compound; space group; method; result
Y₂SrSe₄; #63; r2SCAN+rVV10; "m*_DOS (electrons) 0.64 m₀; 300 K effective density of conduction-band states NC 1.3e+19 cm⁻³; energy difference between the first and second conduction bands 0.07 eV; hole effective mass 0.84 m₀; hole DOS mass mdh 1.1 m₀; Nv at 300 K 2.9e+19 cm⁻³"
Tl₂SiS₃; #2; r2SCAN+rVV10; "m*_DOS (electrons) 1.2 m₀; 300 K effective density of conduction-band states NC 3.3e+19 cm⁻³; energy difference between the first and second conduction bands 0.56 eV; hole effective mass 1.0 m₀; hole DOS mass mdh 2.2 m₀; Nv at 300 K 8.1e+19 cm⁻³"
NpIn₂O₆; #136; DFT-r2SCAN; "m*_DOS (electrons) 2.6 m₀; 300 K effective density of conduction-band states NC 1.1e+20 cm⁻³; CB1–CB2 separation within the CBM spin channel 0.03 eV; hole DOS mass mdh 33 m₀; Nv at 300 K 4.8e+21 cm⁻³; energy separation to the next valence band of the same spin 0.00 eV"
NbNiLaBaO₆; #1; r2SCAN+U; "m*_DOS (electrons) 5.3 m₀; 300 K effective density of conduction-band states NC 3e+20 cm⁻³; CB1–CB2 separation within the CBM spin channel 0.05 eV; hole effective mass 4.3 m₀; hole DOS mass mdh 9.7 m₀; Nv at 300 K 7.6e+20 cm⁻³"
SrCr2O4; Pmmn; r2SCAN+U; "m*_DOS (electrons) 2.7 m₀; 300 K effective density of conduction-band states NC 1.1e+20 cm⁻³; CB1–CB2 separation within the CBM spin channel 0.03 eV; hole effective mass 5.5 m₀; hole DOS mass mdh 6.8 m₀; Nv at 300 K 4.4e+20 cm⁻³"
CuAlCOCl4; P-1; r2SCAN+rVV10; "m*_DOS (electrons) 16 m₀; 300 K effective density of conduction-band states NC 1.6e+21 cm⁻³; energy difference between the first and second conduction bands 0.00 eV; hole effective mass 22 m₀; hole DOS mass mdh 16 m₀; Nv at 300 K 1.7e+21 cm⁻³"
PaCoBa₂O₆; #225; r2SCAN+U; "m*_DOS (electrons) 19 m₀; 300 K effective density of conduction-band states NC 2.1e+21 cm⁻³; energy difference between the first and second conduction bands 0.00 eV; hole effective mass 4.8 m₀; hole DOS mass mdh 15 m₀; Nv at 300 K 1.4e+21 cm⁻³"
WSr₂Rb₂O₆; #12; DFT-r2SCAN; "m*_DOS (electrons) 1.2 m₀; 300 K effective density of conduction-band states NC 3.4e+19 cm⁻³; energy difference between the first and second conduction bands 0.37 eV; hole effective mass 4.8 m₀; hole DOS mass mdh 5.6 m₀; Nv at 300 K 3.4e+20 cm⁻³"